| formula | symmetry | case | functional | remark | result |
|---|---|---|---|---|---|
| LuZr2N3 | I4/mmm | - | r²SCAN | - | electrical resistivity at 300 K 19 uOhm cm |
| MoV<sub>2</sub>Ti | Fm-3m, cubic | - | PET-OMAD-S (machine-learned potential) | - | V/N 14 Å³/atom |
| LiLuCaS<sub>3</sub> | C2/m, monoclinic | - | WC | doubtful: it includes the strain energy of another functional's geometry | E<sub>form</sub> -2.1 eV/atom |
| ZnSnTe<sub>2</sub> | R3m, rhombohedral | - | r2SCAN+rVV10 | doubtful: the gap is so narrow that the bands may be inverted | hole effective mass (harmonic mean over directions) 0.235 m0 |
| RhBaPO<sub>6</sub> | P312, trigonal | - | HSE | without LO-TO splitting | highest phonon wavenumber at q = 0 (without LO–TO splitting) 775 cm-1 |
| H<sub>4</sub>PF | P-43m, cubic | - | AM05 | - | mean electronic dielectric constant ε<sub>∞</sub> 3.213; directionally averaged long-wavelength refractive index 1.793; Δn (n<sub>e</sub> − n<sub>o</sub>) 0.000 |
| HfSeH2 | R-3m | -2% biaxial strain in the (0001) plane | HSE06+D3 | - | theoretical electronic band gap 1.1 eV |
| ordered BeZn<sub>0.5</sub>Hg<sub>0.5</sub>Se<sub>2</sub> | I-4, tetragonal | - | SOGGA11-X | - | theoretical smallest valence-to-conduction band gap at the same k-point 4.340 eV |
| Mn4GaAl | Cmmm | -3.6% biaxial strain in the (001) plane | r2SCAN+rVV10 | - | V/N 11 Å³/atom |
| BeCs<sub>4</sub>Sb<sub>2</sub> | R-3m, rhombohedral | - | HSE | - | theoretical smallest valence-to-conduction band gap at the same k-point 1.799 eV |
| ordered WSe<sub>0.5</sub>STe<sub>0.5</sub> | Cm, monoclinic | -0.5% uniaxial strain along [001] | HSE12s | - | theoretical smallest valence-to-conduction band gap at the same k-point 0.918 eV |
| AlAgSSe | I2<sub>1</sub>2<sub>1</sub>2<sub>1</sub>, orthorhombic | - | GGA-PBEsol | - | bulk modulus K 67 GPa |
| Ga<sub>6</sub>InAs<sub>5</sub>Sb<sub>2</sub> | Imm2, orthorhombic | - | PET-OMat-S (machine-learned potential) | - | lowest optical-branch frequency at the BZ center (negative for an imaginary mode) 34.34 cm-1 |
| In3AlP2Sb2 | Cm | - | r²SCAN | - | V/N 29 Å³/atom |
| ordered Mg<sub>0.25</sub>Cd<sub>0.75</sub>S<sub>0.75</sub>Se<sub>0.25</sub> | Cm, monoclinic | - | r²SCAN | - | mean separation ⟨d⟩ between cadmium and its 4 closest neighbors 2.568 angstrom |
| InKS | P2<sub>1</sub>/m, monoclinic | - | DFT-LDA | doubtful: it relaxed to a cell whose proportions differ from the given one's by over 8% | E<sub>form</sub> -0.8 eV/atom |